rhombohedral GaPCl (R-3m, rhombohedral) by HSE06 -> computed E<sub>gap</sub> 1.72 eV
orthorhombic Bi<sub>2</sub>SrSe<sub>4</sub> (Cmcm, orthorhombic) by HSE06 -> computed E<sub>gap</sub> 1.19 eV
trigonal CrMgTeO<sub>6</sub> (P-31c, trigonal) by HSE06 -> computed E<sub>gap</sub> 1.09 eV
Sc2Al2Ge2C (I4/mmm) by HSE06 -> computed E<sub>gap</sub> 0.00 eV
monoclinic TiHo<sub>4</sub>O<sub>4</sub>Se<sub>4</sub> (C2/m, monoclinic) by HSE06 (remark: 4f levels left out) -> computed E<sub>gap</sub> 1.10 eV
cubic rubidium sulphide by HSE06 -> computed E<sub>gap</sub> 2.97 eV
orthorhombic CuLaBaS<sub>3</sub> (Pnma, orthorhombic) by r2SCAN+rVV10 -> computed E<sub>gap</sub> 1.21 eV
orthorhombic AgCO<sub>2</sub>N<sub>3</sub> (Pbcm, orthorhombic) by HSE06 -> computed E<sub>gap</sub> 3.99 eV
monoclinic TaMgF<sub>6</sub> (C2/m, monoclinic) by HSE06 -> computed E<sub>gap</sub> 2.28 eV
Na2MgMnCl6 (R3) by HSE06 -> computed E<sub>gap</sub> 5.67 eV
monoclinic PuMgI<sub>4</sub> (P2/m, monoclinic) by r2SCAN+rVV10 -> computed E<sub>gap</sub> 0.00 eV
trigonal SrTlNaCl<sub>6</sub> (P-31c, trigonal) by HSE06 -> computed E<sub>gap</sub> 3.58 eV